Q: What does DFT-HSE06 give for Sc on Al's site next to a vacancy of Al in wurtzite AlN (P63mc) (charge -1, spin 1, about Cs symmetry, nucleus: N with 3 Al at 1.87 to 1.89 Å, with the most spin, mean of 2 alike)?
A: The principal ¹⁴N hyperfine value (smallest in size) is -3.20 MHz, the principal ¹⁴N hyperfine value (middle in size) is -3.36 MHz, the principal ¹⁴N hyperfine value (largest in size) is 51.8 MHz and the core-polarization part of the isotropic ¹⁴N hyperfine coupling is -18.2 MHz.

Q: What does DFT-HSE06 give for a complex of a substitutional Si impurity at the B site and a substitutional C impurity at the B site (SiB–CB) in h-boron nitride (at the measured lattice, charge +1, spin 1/2, about C1 symmetry, nucleus: N with 2 B at 1.43 to 1.44 Å and 1 Si at 1.68 Å, 1.68 Å from the atom with the most spin)?
A: The principal ¹⁴N hyperfine value (smallest in size) is 14.0 MHz, the principal ¹⁴N hyperfine value (middle in size) is 14.4 MHz, the principal ¹⁴N hyperfine value (largest in size) is 25.7 MHz and the core-polarization part of the isotropic ¹⁴N hyperfine coupling is -3.36 MHz.

Q: What does DFT-HSE06 give for Ca on Ga's site next to F on N's site in wurtzite GaN (P63mc) (charge 0, spin 1/2, about C1 symmetry, nucleus: N with 4 Ga at 1.93 to 1.95 Å, 4.84 Å from the atom with the most spin) (remark: this charge is never the stable one)?
A: The principal ¹⁴N hyperfine value (smallest in size) is 4.19 MHz, the principal ¹⁴N hyperfine value (middle in size) is 4.19 MHz, the principal ¹⁴N hyperfine value (largest in size) is 5.61 MHz and the core-polarization part of the isotropic ¹⁴N hyperfine coupling is -0.38 MHz.

Task: estimate the DFT-HSE06 result for Ir on Si's site in β-Si3N4 (P63/m) (charge -2, spin 1/2, about C1 symmetry, nucleus: N with 2 Si at 1.64 Å and 1 Ir at 2.14 Å, 2.14 Å from the atom with the most spin) (remark: the ground state is unsure).
Answer: principal ¹⁴N hyperfine value (smallest in size) 27.2 MHz, principal ¹⁴N hyperfine value (middle in size) 27.5 MHz, principal ¹⁴N hyperfine value (largest in size) 42.7 MHz and core-polarization part of the isotropic ¹⁴N hyperfine coupling -4.46 MHz

Q: What does DFT-HSE06 give for F on O's site next to O on N's site in Si2N2O (Cmc21) (charge +1, spin 1/2, about C1 symmetry, nucleus: N with 3 Si at 1.70 to 1.74 Å, 3.16 Å from the atom with the most spin) (remark: this charge is never the stable one)?
A: The principal ¹⁴N hyperfine value (smallest in size) is 1.59 MHz, the principal ¹⁴N hyperfine value (middle in size) is 1.64 MHz, the principal ¹⁴N hyperfine value (largest in size) is 2.85 MHz and the core-polarization part of the isotropic ¹⁴N hyperfine coupling is -0.21 MHz.